| Compound | Space group | Method | Result |
|---|---|---|---|
| La3Pd7Ge4 | C2/m, #12 | r²SCAN | mean Bader charge (La) 1.56 e; mean Bader charge (Pd) -0.56 e; mean Bader charge (Ge) -0.19 e |
| La2Ni4SnAs3 | P-4m2, #115 | r²SCAN | mean Bader charge (La) 1.54 e; mean Bader charge (Ni) -0.25 e; mean Bader charge (Sn) 0.13 e; mean Bader charge (As) -0.74 e |
| Cs3BiSe3 | P213 | r²SCAN+rVV10 | mean Bader charge (Cs) 0.78 e; mean Bader charge (Bi) 0.83 e; mean Bader charge (Se) -1.05 e |
| Pt7SnSi2 | I4/mmm, #139 | r²SCAN | mean Bader charge (Pt) -0.65 e; mean Bader charge (Sn) 1.21 e; mean Bader charge (Si) 1.67 e |